compound, symmetry, system, method, remark, result
CCCHCC* → CHCC* + C2* on Al/Rh-terminated RhAl(110), -, -, RPBE//rev-vdW-DF2, -, activation energy from the adsorbed reactant 2.01 eV
amorphous SiO2 with 4.1 OH per nm², -, "reaction O-[C3H9Si]* + AlMe3 → O-AlMe2* + [C3H9Si]Me (AlMe3 = trimethylaluminium) at a full inhibitor layer of (dimethylamino)trimethylsilane (bound by SiMe3(NMe2) + H* → SiC3H9* + C2H7N; 2.8 per nm²), 1.45 nm² cell", optB88-vdW//r2SCAN+rVV10, not checked against measurements; one patch of a glass that a learned potential made; the slab has a lower form, "apparent barrier (transition state vs. separated reactants) 1.03 eV; activation energy Ea referenced to the adsorbed state 1.70 eV; reaction energy to the adsorbed products, relative to the separated reactants -0.99 eV; ΔE_rxn (separated reactants → separated products) -0.53 eV"
gaseous TaCl2, -, name: tantalum dichloride, r2SCAN-D4//ωB97X-D3(BJ), "the doublet is spin-contaminated, so the true gap may differ much; a ground state's spin is unsure", electronic energy of the S = 1/2 state relative to the S = 3/2 state 0.16 eV
gas-phase dissociation InCl(OEt) → In(OEt) + Cl, -, -, ωB97M-V//ωB97X-D3(BJ), not checked against measurements, dissociation energy at 0 K 2.04 eV
3-atom Ag cluster on the Al(111) surface, -, adsorbed without reacting with the surface, RPBE, the same calculation in r2SCAN+rVV10 missed its lab check, energy of the heaped or upright form less the flat-lying form 0.58 eV
gas-phase reaction Ru(CO)4(py) → Ru(CO)3(py) + CO, -, py: pyridine, a collision-limit estimate on ωB97M-V//PBE0-D3(BJ), not checked against measurements, "log10 k∞ (s⁻¹), upper bound, 200 °C 5.8; log10 k∞ (s⁻¹), upper bound, 300 °C 7.9; log10 k∞ (s⁻¹), upper bound, 400 °C 9.3"
HfAl, Cmcm, interstitial N, r²SCAN, not checked against measurements, "ΔEf relative to the most stable N site (Hf-rich limit set by E_f = 0 for a native defect) 0.00 eV; ΔEf relative to the most stable N site (Al-rich limit set by E_f = 0 for a native defect) 0.00 eV; formation energy relative to the most stable N site, at the midpoint of the chemical potential range 0.00 eV"
H2O on GaN(10-10) with every top Ga capped by one OH and every top N capped by one H, -, "molecular adsorbate, areal density 1.01 nm⁻²", rev-vdW-DF2//r2SCAN+rVV10, not checked against measurements, "adsorption energy, defined as E(adsorbate/surface) − E(surface) − E(free adsorbate) -0.61 eV"
the gas-phase dissociation SnF4(C2H4) → SnF4 + C2H4, -, -, B2GP-PLYP-D3(BJ)//ωB97X-D3(BJ), not checked against measurements, dissociation energy at 0 K 0.35 eV
SiH3(NMe2) adsorbed on bare RuAl(110), -, "coverage 1.00 per nm², intact", r2SCAN+rVV10, "at best metastable, as a reacted form is lower in r2SCAN+rVV10", "Bader charge on the adsorbate (net, positive for electron loss) 0.01 e; work function change upon adsorption -0.91 eV"
OsAl, Pm-3m, "C migration by the interstitial mechanism, at the highest saddle for diffusion in three dimensions, C next to 2 Os and 2 Al", r²SCAN, -, shortest carbon-osmium distance 1.84 Å; shortest carbon-aluminum distance 2.03 Å; C offset from the nearest ideal Os position 1.60 Å; C jump distance 1.50 Å
silicon (100) surface in the 2×1 reconstruction with one fluorine atom at each end of every dimer, -, "etch step (*Si)2(*SiF)Si• + Br2(g) → (*Si)2(*SiF)SiBr + Br(g) (the dangling bond taking Br from Br2), supercell cross-section 1.18 nm²", RPBE//r2SCAN+rVV10, not checked against measurements; other bonds change too, desorption energy of the gas-phase product 1.09 eV
second transition state in the aqueous cleavage of the Si-O bond of Si(OH)3-OHf(OH)3 (a cluster model of a silicate of Hf) by OH⁻, -, "3 further explicit waters, etchant at 1 mol/L, associative path; at this point: H transfer", ωB97M-V/SMD//B3LYP-D4, -, Wiberg index of the scissile Si–O bond to the leaving group 0.59; q_IAO(central Si) 1.88 e; IAO partial charge of the leaving oxygen atom -0.84 e
gas-phase dissociation As(vinyl)2⁻ → As(vinyl) + C2H3⁻, -, -, ωB97M-V//ωB97X-D3(BJ), not checked against measurements, dissociation energy at 0 K 3.64 eV
Zr, P63/mmc, "prismatic ⟨a⟩ edge dislocation, Burgers vector 1/3⟨11-20⟩, line along [0001], glide plane (1-100), dipole array with cores 25 Å apart", RPBE on PBEsol geometries, not checked against measurements, "line energy of the dislocation, sum of core energy and elastic strain energy 0.704 eV/Å"
amorphous HfO2 surface bearing 6.7 OH groups per nm², -, "reaction O-H* + HfCp2Me2 → O-Hf(C5H5)Me2* + CpH (HfCp2Me2 = bis(cyclopentadienyl)dimethylhafnium) at a full inhibitor layer of aniline (bound by aniline + OH* → C6H6N* + H2O; 4.2 per nm²), simulation cell cross-section 1.19 nm²", HSE06-D3(BJ)//r2SCAN+rVV10, "not checked against measurements; from a constrained structure, not a true saddle; one patch of a glass that a learned potential made", "apparent barrier (transition state vs. separated reactants) 5.51 eV; activation energy Ea referenced to the adsorbed state 6.22 eV; increase in TS energy caused by the inhibitor, relative to the uninhibited surface, each at its best site 5.64 eV"